Computed values

[BEEF-vdW on rev-vdW-DF2 geometries] bare W(110), ordered monolayer of the sulfonic acid C12H26O3S (R-SO3H → RSO3* + ½ H2, R = dodecyl), 3.54 molecules per nm², 1 per cell (remark: this kind of calculation missed its lab check; such changes were mostly too negative): coating-induced work function change = -2.98 eV